Computed values

| formula | space group | system | method | remark | result |
|---|---|---|---|---|---|
| diffusion of Ti along the (10-12)[1-210] symmetric tilt GB in hcp Ru | - | - | DFT (PBEsol) | the same calculation in r2SCAN missed its lab check; may depend on the cell's width | activation energy in the easiest direction minus the bulk's -1.48 eV; activation energy in the easiest direction minus the bulk's, plus the segregation energy -1.89 eV |
| cubic Ru-Ti compound RuTi | No. 221 | vacancy-mediated Be diffusion, substituting for Ti, as a complex with a vacant Ti site | DFT (r2SCAN) | not checked against measurements; an upper bound; activation energies built on it missed their lab check | migration barrier (in all three dimensions) 2.74 eV; top of the highest hop in which the guest moves (above the lowest guest-vacancy pair) 1.34 eV |
| clean TiN(100) slab | - | adsorbed product of the step AlMe2* → AlMe* + Me* (earlier: AlMe3 monomer dissociates at its bond to Me), areal coverage of 0.86 per square nanometer | r2SCAN on r2SCAN+rVV10 geometries | the program warned about the relaxation's electronic state; the product may have lower forms | work function with the adsorbate 3.80 eV |
| As dangling bond (backed by one As, one Ga and one In) with added NH2 near the interface of Al2O3 on As-terminated In0.5Ga0.5As(001) | - | in In0.5Ga0.5As, 1.3 Å from the lower As-terminated In0.5Ga0.5As(001)/Al2O3 interface (no. 2) | hybrid DFT (HSE06) | one site in one model; the passivant also bonds to other atoms; the defect moves or rebonds away from this site; its depth differs with its charge | net spin moment (charge state -1) 1 μB; largest Hirshfeld spin of one atom, on As (charge state -1) 0.53 μB |
| the reaction TiCpCl3* → Ti(cyclo[CCHCHCHCH])Cl3* + H* on Si/Ti-terminated C54-TiSi2(131) (axes a < b < c) | - | - | r2SCAN+rVV10//rev-vdW-DF2 | the same calculation in rev-vdW-DF2 missed its lab check; the barrier may be too low, as DFT didn't follow the whole path; a much lower path may exist; it probably has a faster way to split | activation barrier from the adsorbed reactant 1.66 eV; energy of the transition state relative to the gas-phase reactant -1.25 eV |
| α-cristobalite SiO2(101) with 4.9 single silanols per nm² | - | surface O atom (bonded to H and Si, and to Ga of the adsorbate; donating an H bond to O; level with the adsorbate-free surface's top heavy atom) beside intact adsorbed Ga2Cl6, coverage 0.61 per nm² | r2SCAN on r2SCAN+rVV10 geometries | partly dissociated, with a bond stretched by over 18% | Bader charge of O (ground state) -1.45 e; Bader charge of O (with the core hole, counting its charge) -0.92 e |
| monoclinic HfO2(-111), OH-terminated with 2.3 terminal and 2.3 bridging groups per nm², where F substitutes for OH at 3.1 per nm² | - | recoil ejection of F from the surface, F sitting 1.11 Å below the top atom, 2-fold coordinated to substrate Hf, kicked straight out along the normal, lateral cell area 1.31 nm², 0 K | r2SCAN molecular dynamics | not checked against measurements; the fragment may still share charge with the slab where its flight was stopped | outward kinetic energy left to the F once it has escaped (estimated after a recoil of 8.337 eV) 0.08 eV |
| anatase TiO2 | I41/amd | Ni on Ti's site, net spin 0 μB at charge 0 and 1 μB at charge -1 | DD-r2SCAN | the same atoms are lower as another defect; the host also self-traps holes; such values missed their lab check | vertical emission energy if radiative (hole capture at charge -1) 0.31 eV; vertical photoionization energy (hole release from charge 0) 2.21 eV |
| 6L MoS2 stack with AbA BcB AbA CaC AbA BcB stacking | - | stacking listed bottom to top, anions in uppercase | rev-vdW-DF2 with spin-orbit coupling | not checked against measurements | share of the conduction band minimum on layer 5 from the bottom 20 %; share of the conduction band minimum on layer 6 from the bottom 4 % |
| gaseous SnBrI3 | - | name: bromotriiodotin | binary-encounter-Bethe (BEB) theory on G0W0 levels//ωB97X-D3(BJ) | not checked against measurements | total electron-impact ionization cross section at 12 eV 2.25 Å²; total electron-impact ionization cross section at 15 eV 7.11 Å²; total electron-impact ionization cross section at 20 eV 13.5 Å²; total electron-impact ionization cross section at 30 eV 20.6 Å²; total electron-impact ionization cross section at 50 eV 24.3 Å²; total electron-impact ionization cross section at 70 eV 23.8 Å² |
| the reaction Hf(NH)F2* + H* → Hf(NH)F* + HF* on Hf/N-terminated HfN(100) | - | - | optB88-vdW//rev-vdW-DF2 | the same calculation in rev-vdW-DF2 missed its lab check; freeing the products takes more than this barrier; a lower minimum lies just before the saddle; a reactant or product has no intact minimum | activation barrier from the separately adsorbed reactants 2.85 eV |
| monoclinic ZrO2 | No. 14 | Fe_Zr center, charge -2, spin 2, about C1 symmetry, nucleus: Fe with 6 O at 2.09 to 2.34 Å, part of the defect and with the most spin | hybrid DFT (HSE06) | - | net spin on the atom (in its Voronoi cell) 3.742 electrons; net s spin on the atom (in its PAW sphere) 0.014 electrons; net p spin on the atom (in its PAW sphere) 0.016 electrons; net d spin on the atom (in its PAW sphere) 3.664 electrons |
| perovskite BaZrO3 with 1 Y for Zr and 1 Ta for Zr in 8 formula units | - | lowest arrangement found, stress-free, space group P4/m, pseudocubic axes a ≤ b ≤ c, single domain at 0 K and fixed strain | r2SCAN+rVV10 with PBEsol's Born charges and ε∞ | this method missed its lab check | mean static permittivity 57.3; static permittivity along a 64.1; static permittivity along b 64.1; static permittivity along c 43.7 |
| hydroxylated hexagonal (wurtzite) ZnO(10-10) with terminal OH at 3.0, bridging OH at 3.0 and H2O at 3.0 per nm² | - | Cl atom (in Cl3Ti; bonded to Ti; one of 3 alike) of the adsorbed product of the step O-H* + TiCl4 → O-TiCl3* + HCl, areal coverage of 0.75 per square nanometer | r2SCAN on r2SCAN+rVV10 geometries | the product may have lower forms | Bader charge of Cl (ground state) -0.65 e; Bader charge of Cl (with the core hole, counting its charge) 0.04 e; adsorbate's gain of Bader electrons with the core hole (which overstates the charge transfer) 0.19; range of the initial-state Cl 2p3/2 shifts over the like atoms (highest less lowest) 0.07 eV |
| cleavage of CH3C(CH2)NC(CH2)NC(CH2)CH3* into CH3C(CH)NC(CH2)NC(CH2)CH3* and H* on Al/Cu-terminated η2-CuAl(001) (setting with b shortest and a longest) | - | - | rev-vdW-DF2 | - | C-H distance in the transition state (breaking bond) 1.44 Å; magnitude of the transition state's imaginary frequency (rigid slab) 895 cm-1; net Bader charge on the adsorbate in the transition state -2.57 e; zero-point correction to the forward barrier -0.22 eV |
| CHOH on (CH3)3CN-precovered Mo(321) (3.0 (CH3)3CN/nm²) | - | A = 1.67 nm² | r2SCAN+rVV10//rev-vdW-DF2 | the same calculation in rev-vdW-DF2 missed its lab check on clean surfaces; the layer rearranges into a lower form than its reference; the search may have missed a lower arrangement of the layer | formation energy (against CH4(g), H2O(g) and H2(g)) 1.21 eV |
| hexagonal MoC (molybdenum carbide) | No. 187 | Ta solute, Δμ_i ≤ 0 and vacancy E_f ≥ 0 as the only bounds on the rich limits, no limits from other compounds | RPBE on r2SCAN geometries | the same calculation in r2SCAN missed its lab check | equilibrium activation energy of diffusion by Mo vacancies, from its most stable site (Mo-rich) 8.34 eV; equilibrium activation energy of diffusion by Mo vacancies, from its most stable site (C-rich) 7.98 eV |
| OH on Si-terminated tetragonal WSi2(112) with 14.5 preadsorbed O atoms per nm² | - | A = 1.24 nm² | RPBE//rev-vdW-DF2 | the same calculation in rev-vdW-DF2 missed its lab check on clean surfaces; the surface itself rearranges; the layer rearranges into a higher form than its reference, and a lower one may exist; the layer has a lower arrangement that the search missed; may include a further rebuilding of the surface | formation energy (against H2O(g) and H2(g)) -1.36 eV; change in adsorption energy from the clean surface (positive if weaker) -0.22 eV |
| amorphous Al2O3 with 7.2 OH groups/nm² | - | surface O atom (bonded to H and Al, and to Hf of the adsorbate; level with the adsorbate-free surface's top heavy atom) beside intact adsorbed Hf(OiPr)4, areal coverage of 0.45 per square nanometer | PBEsol ΔSCF on r2SCAN+rVV10 geometries | its lab check passed, but had no case like this; one small patch, and a learned potential made the glass; the surface is metastable, as it has a lower form | core-level O 1s binding energy (from the vacuum level of the adsorbate-free surface, calibrated to one measured line) 537.03 eV; core-level O 1s binding-energy shift (relative to the substrate's own line) 0.99 eV |
| Σ3 (112)/[1-10] STGB in NiAl crystallising in the CsCl type | - | 0 K tensile test along the boundary normal without Poisson contraction, 44-site bicrystal, smallest width 4.0 Å, boundary separation 13 Å, cutoff energy 450 eV, strain referenced to the pristine bicrystal length, tensile positive | DFT (PBEsol) | - | normal stress (at 14.25% strain) 23.5 GPa; normal stress (at 15% strain) 21.3 GPa |
| H-terminated Si(100)-(2×1) (one H per dimer atom) | - | etch step (*Si)2(*SiH)Si• + SF4(g) → (*Si)2(*SiH)SiF + SF3(g) (the dangling bond taking F from SF4), in-plane cell area of 1.18 nm² | rev-vdW-DF2//r2SCAN+rVV10 | not checked against measurements | adsorption energy before reaction (negative if bound) -0.59 eV; reaction energy (from the separated reactants to the adsorbed products, before desorption) -2.05 eV |
| ordered Hf0.5Zr0.5O2 | No. 7 | nearest-neighbor Ta_Hf–Al_Zr pair, polar orthorhombic phase, alternating Hf/Zr (001) layers, charge state -2 | DFT (r2SCAN) | such values missed their lab check | initial-state O 1s binding-energy shift from the perfect crystal (one atom 3.0 Å from the defect's centre, the 2nd highest in value of 3 sorts there) -0.45 eV; initial-state O 1s binding-energy shift from the perfect crystal (one atom 3.0 Å from the defect's centre, the highest in value of 3 sorts there) -0.03 eV; initial-state O 1s binding-energy shift from the perfect crystal (one atom 3.2 Å from the defect's centre, the lower in value of 2 sorts there) -0.55 eV; initial-state O 1s binding-energy shift from the perfect crystal (one atom 3.2 Å from the defect's centre, the higher in value of 2 sorts there) -0.08 eV; initial-state O 1s binding-energy shift from the perfect crystal (one atom 3.8 Å from the defect's centre) -0.34 eV; initial-state O 1s binding-energy shift from the perfect crystal (one atom 3.9 Å from the defect's centre) -0.03 eV |
| the gas-phase ligand exchange IrCl(CO)3 + SiH3N(CH3)2 → Ir(N(CH3)2)(CO)3 + SiH3Cl | - | - | PBE0-D3(BJ)//ωB97X-D3(BJ) | not checked against measurements; the saddle lies below the separated products | activation enthalpy at 298 K (from separated reactants, singlet path) 35.0 kJ/mol |
| hexagonal SiC | No. 186 | 6H, (10-10)[-12-10] shear, all other stress components relaxed | DFT (r2SCAN) | - | shear modulus (at small strain) 208 GPa |